An F atom (bonded to 2 Hf of the surface) of reacted NF3 (split into F2N (on N) and F (on Hf)) on aminated (001)-oriented monoclinic HfO2 with surface densities of 3.8 nm⁻² for bridging NH2 and 3.8 nm⁻² for bridging OH (adsorbed at a surface density of 0.95 × 10¹⁴ per cm²) was studied in HSE06 ΔSCF on r²SCAN+rVV10 geometries (remark: not checked against measurements; the surface is metastable, as it has a lower form; other products may be lower), where its chemical shift ΔE_b of the fluorine 1s binding energy relative to fluorine bonded to nitrogen in NF3 vapour equals -5.67 eV. Within r²SCAN ΔSCF on r²SCAN+rVV10 geometries, a C atom (in CO; bonded to O, and to 3 Pt of the surface) of the adsorbed product of the step W(CO)6 → W(CO)5* + CO* on clean Pt(111) (adsorbed at a surface density of 0.94 × 10¹⁴ per cm²) (remark: its lab check passed, but had no case like this; the program warned about the relaxation's electronic state; the product may have lower forms) is found to have a binding energy of the C 1s photoemission line (zero at the Fermi level, calibrated using one measured line) of 285.71 eV. Within HSE06 on r²SCAN geometries, an O atom (bonded to 2 In, 1 Ga and 1 Zn at 1.98 to 2.15 Å) in amorphous mixed oxide of indium, gallium and zinc in the atomic proportions 2:3:1 (non-defective cell, melt-quench realization 7) (remark: such values missed their lab check; a learned potential made the glass) is found to have an oxygen-17 quadrupolar coupling C_Q of -1.87 MHz. interstitial Ru in amorphous Zn2SiO4 (q = +2, cell-to-cell mean) was studied in r²SCAN+rVV10 on r²SCAN geometries (remark: not checked against measurements; a learned potential made the glass; a lower path may be missing), where its diffusion barrier for 10 Å of travel starting at the global-minimum site equals 2.75 eV. the aqueous cleavage of the In-P bond of In(OH)2(H2O)-PH2 (a cluster model of InP) by water (6 further explicit waters, in pure water, hydrolysis) was studied in ωB97M-V/C-PCM//B3LYP-D4 (remark: this method missed its lab check; the metal has fewer neighbors than in many solids, so may react far more easily than its film; the metal may hold too few waters; ωB97M-V's barriers on metals are below measured ones), where its Δ‡G at 25 °C (greatest increase from the reactants or any preceding local minimum) equals 110.5 kJ mol⁻¹ and its base-10 logarithm of the per-bond Eyring rate (s⁻¹) in neat water at 25 °C equals -6.6. A Zn atom (bonded to 4 O; 3.88 Å from the defect) at an O vacancy with one H 4.0 Å away (charge -1; as H on metal; the missing O was bonded to 1 Ga and 2 Zn; the metals nearest to the vacant site are Zn at 1.4 Å, Zn at 1.7 Å, Ga at 2.1 Å, Ga at 3.1 Å and Zn at 3.2 Å) in amorphous ternary oxide containing gallium and zinc in a mole ratio of 1 to 2 was studied in DFT-r2SCAN (remark: not checked against measurements; a learned potential made the glass; metals trap two of the electrons, and in HSE06 such forms are almost never as stable as charge +1; without the cell's charged background, about 0.2 eV higher per unit of positive charge; with the core hole its sign may differ), where its initial-state Zn 1s core-level shift (CLS) from the mean Zn binding energy in the defect-free film equals 0.56 eV and its initial-state contribution to the Zn 1s binding energy shift, referenced to the same atom with no defect present equals 0.09 eV. Within r²SCAN+rVV10, the ligand transfer F* + AlH(CH3)2 → H* + AlF(CH3)2, which hands H to a top Si atom (originally bonded to 3 O and 1 F) on a-SiO2 with an areal fluorine density of 4.1×10¹⁴ cm⁻² (cell area 1.45 nm²) (remark: this method missed its lab check on barriers; a higher saddle may lie on the way; one patch of a glass that a learned potential made; the surface is metastable, as it has a lower form) is found to have an intrinsic barrier from the adsorbed state of 0.38 eV, a relative energy of the transition state, with the separated reactants as zero of -0.32 eV, a reverse activation barrier relative to the adsorbed products of 0.45 eV and an E_a,overall (largest rise from any state to a later one, incl. desorption) of 0.38 eV. Within DFT-PBEsol, chromium disilicide [P6222] (C40, tension ∥ [2-1-10], all other σ_ij = 0) (remark: the same calculation in r2SCAN missed its lab check) is found to have an ideal tensile strength σ_ideal at the first Cauchy stress maximum of 32.5 GPa. Within RPBE on r²SCAN geometries, an Ag substitutional on Ru in TiRu [Pm-3m] (element-rich limits at μ_i = μ_i(pure element) or where a vacancy formation energy reaches zero, other compounds neglected) (remark: not checked against measurements) is found to have a solution energy of Ag under Ru-rich conditions, relative to bulk Ag of 2.43 eV and a solution energy of Ag under Ti-rich conditions, relative to bulk Ag of 0.94 eV. Within LC-ωPBE-D3(BJ)/SMD//B3LYP-D4, the aqueous cleavage of the Si-N bond of Si(NH2)2F-NH2 (a cluster model of silicon nitride) by water (helped by H3PO4) (3 further explicit waters, etchant at 1 mol/L, associative path) (remark: this method missed its lab check; the change with temperature is unreliable; another of the molecules may react from a side branch more easily; ωB97M-V's Si-N barriers are far below those from measured etch rates) is found to have a lg(k/s⁻¹) per bond from Eyring theory at 80 °C and c(etchant) = 1 mol/L of 5.5 and a lg(k/s⁻¹) per bond from Eyring theory at 160 °C and c(etchant) = 1 mol/L of 6.8. Within DFT-PBEsol, cobalt [P63/mmc] (under uniaxial strain perpendicular to (10-10), in-plane lattice parameters fixed) (remark: past the first instability in PBEsol) is found to have a relative change in volume ΔV/V_0 under 15% tensile strain of 15.0 %, a relative change in volume ΔV/V_0 under 18% tensile strain of 18.0 %, a relative change in volume ΔV/V_0 under 21% tensile strain of 21.0 %, a relative change in volume ΔV/V_0 under 24% tensile strain of 24.0 %, a relative change in volume ΔV/V_0 under 27% tensile strain of 27.0 % and a relative change in volume ΔV/V_0 under 30% tensile strain of 30.0 %. Within ωB97M-V//ωB97X-D3(BJ), the product complex of the gas-phase protolysis Mo(CH2CHCH2)Cp(CO)2 + CH3CH(CH3)OH → Mo(CH3CH(CH3)O)Cp(CO)2 + CH3CHCH2 (2S+1 = 1) (remark: not checked against measurements) is found to have an enthalpy relative to the separated reactants at 298 K of 7.1 kJ mol⁻¹. Within optB88-vdW on rev-vdW-DF2 geometries, an ordered monolayer of the carboxylic acid C5H10O2 (R-COOH → RCOO* + ½ H2, R = butyl) on bare WC(0001), ending in W (3.9 molecules per nm², 2 per cell) (remark: not checked against measurements; noisy by about 0.05 eV) is found to have a substrate work function before coating of 5.10 eV. missing O atom with 2 F atoms added, near the boundary of amorphous HfO2 on amorphous SiO2 (depth in a-HfO2 = 2.0 Å, relative to interface 1) was studied in HISS (remark: one site in one model; shallow levels aren't counted), where its stable charge state at the a-HfO2 VBM equals 2 e and its equilibrium defect charge in the n-type limit, E_F = E_C of amorphous HfO2 equals 0.00 e. A pair made of a Zr substitutional on Al and a Zr substitutional on Al in alpha-alumina [R-3c] (lowest-energy structure taken separately for each charge) was studied in DD-r²SCAN (remark: the supercell may bias an open shell's anisotropy; not checked against measurements), where its lowest of the three principal elastic dipole components, charge -1, Fermi level pinned to the VBM (positive = lattice dilation) equals 33.9 eV, its elastic dipole P_mid (intermediate eigenvalue, positive for outward expansion of the crystal), charge -1, E_F = VBM equals 46.0 eV and its P_1 in the -1 charge state for E_F = E_v (elastic dipole principal values ordered P_1 ≥ P_2 ≥ P_3, positive for dilatation of the crystal) equals 57.9 eV. Within DFT (LDA), polar orthorhombic HfO2 (space group 29) with cation-site Mg at 6.25% and compensating O vacancies on 3.12% of the O sublattice (biaxially strained (0%) (111) film, single Hf30Mg2O62 SQS, coherent polarization reversal by exchange of the polar and nonpolar spacer layers) (remark: not checked against measurements) is found to have a ΔE between final and initial polarization states, E_final − E_initial, with dopants kept on their original sites of 41.2 meV per formula unit and a spontaneous polarization P_s (half the switched charge along c) of 48.7 μC/cm2. An Al substitutional on Si in zircon-type ZrSiO4 (net spin moment: 1 μB for charge 0, 0 μB for charge -1) was studied in HISS (remark: the same atoms are lower as another defect; such values missed their lab check), where its vertical emission energy for radiative electron capture at charge state 0 equals 4.63 eV and its vertical optical ionization energy, hole to the valence band, initial charge state 0 equals 2.79 eV. A pair made of a Na substitutional on Zn and a Si substitutional on Zn in zinc oxide (C1-symmetric defect with net charge +1) was studied in HSE06 at r²SCAN's lattice, where its average Si–O bond length over 4 bonds to the defect Si equals 1.653 angstrom. Within r²SCAN on r²SCAN+rVV10 geometries, a surface As atom (bonded to 3 Ga, and to Ta of the adsorbate; 0.1 Å below the adsorbate-free surface's top heavy atom) beside intact adsorbed Ta(NMe2)5 on bare GaAs(110) (coverage 0.74 per nm²) is found to have a ground-state QTAIM charge of As of -0.81 e and a q_Bader(As) with the core hole (hole charge included) of -0.81 e. Within RPBE, Mn diffusion in the Rh bulk (remark: the same calculation in r2SCAN missed its lab check) is found to have a relative stability of substitutional Mn (energy above the lowest-energy Mn state there) of 0.00 eV and an energy of the Mn_Rh–V_Rh pair relative to the most stable Mn state there of 1.67 eV. Within optB86b-vdW on r²SCAN geometries, Be migration by the vacancy mechanism in TaN [P-62m] (on Ta's site, paired with a vacancy of Ta, rich limits set by the pure elements or spontaneous vacancies, ignoring other compounds) (remark: the same calculation in r2SCAN missed its lab check; may not be converged with the cell's size; diffusion in real samples may be far faster) is found to have a diffusion activation energy at the equilibrium vacancy concentration under Ta-rich conditions of 6.86 eV and a diffusion activation energy at the equilibrium vacancy concentration under N-rich conditions of 4.18 eV. Within B3LYP-D4/C-PCM, HF-induced splitting of Hf(OH)F2-OHf(OH)3 (HfO2 model cluster) at its Hf–O bond under aqueous conditions (3 additional explicit water molecules, 1 M etchant, pathway in which the metal first binds the incoming group) (remark: this method missed its lab check; the metal has fewer neighbors than in many solids, so may react far more easily than its film; the metal may hold too few waters; ωB97M-V's barriers on metals are below measured ones; forms with a further bridge, which can be much lower, were left out) is found to have a free energy difference at 25 °C between the two points that fix the ωB97M-V barrier (upper minus lower) of 55.7 kJ mol⁻¹. A pair made of a F substitutional on O and H at an interstitial site in ordered Hf0.5Zr0.5O2 [Pc] (O position, neighbour shell 1 Hf + 2 Zr averaging 2.11 Å, spin moment 1 μB at q = +1, 0 μB at q = 0, metastable at q = +1) was studied in DFT-r2SCAN (remark: one charge is never the lowest (negative U); the host also self-traps holes; from an extrapolated curve; such barriers missed their lab check, and real ones can be far lower), where its E_b,p (classical, CC diagram, q = 0 before capture) equals 0.01 eV and its Marcus barrier for hole capture in charge state 0 equals 0.03 eV. the gas-phase reaction Ti(NH2)Cl3 + NH3 → Ti(NH2)2Cl2 + HCl was studied in transition-state theory with Eckart tunneling on ωB97M-V//ωB97X-D3(BJ) (remark: this method missed its lab check on rates), where its log10 of the per-collision reaction probability at 100 °C in the high-pressure limit equals -13.6, its log10 of the per-collision reaction probability at 200 °C in the high-pressure limit equals -11.8, its log10 of the per-collision reaction probability at 300 °C in the high-pressure limit equals -10.6 and its log10 of the per-collision reaction probability at 400 °C in the high-pressure limit equals -9.7.